| Formula | Symmetry | Case | Method | Remark | Result |
|---|---|---|---|---|---|
| SnBaNaK | #216 | - | PBEsol | without LO-TO splitting | maximum zone-center phonon frequency (no LO-TO splitting) 136 1/cm |
| FeB-type titanium monosilicide | - | strained +1.12% in shear between [100] and [010] | HSE06 | - | electronic density of states near the Fermi level (within about 0.2 eV) 0.179 states/eV per atom; energy relative to the unstrained structure 0.912 meV per atom; shear stress 1.794 GPa |
| BiAsSeTe$_2$ | #166 | - | r2SCAN+rVV10 | - | directionally averaged hole effective mass (harmonic mean) 0.204 m0 |
| Cs2PbF6 | P-3m1 | - | vdW-DF3-opt2 | - | E$_f$ -2.61 eV per atom |
| NaCaLuH6 | P-6 | - | PBEsol | - | lowest zone-center optical phonon frequency (negative if imaginary) 46.60 1/cm |
| IrLa$_2$CaBa | #123 | - | PBEsol | without LO-TO splitting | maximum zone-center phonon frequency (no LO-TO splitting) 196 1/cm |
| In$_4$Au$_3$ | #166 | - | PBEsol | without LO-TO splitting | maximum zone-center phonon frequency (no LO-TO splitting) 134 1/cm |
| Rh$_5$Ti | #65 | - | PBEsol | without LO-TO splitting | maximum zone-center phonon frequency (no LO-TO splitting) 261 1/cm |
| CsTiO6Cl | P312 | -2.4% biaxial strain in the (0001) plane | B1WC | - | calculated direct band gap 3.125 eV |
| Al$_4$InSb$_5$ | #82 | - | PBEsol | doubtful | static ε$_r$ 14.3 |
| Al$_4$P$_2$AsSb | #156 | - | M06-2X | - | calculated direct band gap 3.147 eV |
| LiNaNb2O6 | Pmm2 | - | vdW-DF3-opt2 | - | average volume per atom 12.6 Å^3/atom |
| SrBa$_2$S$_3$ | #71 | - | PBEsol | - | transverse sound velocity v$_t$ of the polycrystalline aggregate 2.582 km/s; Debye temperature from elastic constants 274.4 K |
| CaAgRbH$_4$ | #107 | lattice parameters set to RbKCaH$_4$ values | GW (G₀W₀@HSE06) | - | calculated E$_{gap}$ 3.82 eV |
| LaYPdCu | Amm2 | - | PBEsol | - | lowest zone-center optical phonon frequency (negative if imaginary) 79.89 1/cm; electron-phonon interaction constant lambda 0.488; conduction-electron mean free path at 300 K 3.908 nm |
| Cs2ZnF5 | P4/mmm | +2% biaxial strain in the (001) plane | HSE06 | - | calculated E$_{gap}$ 0.00 eV |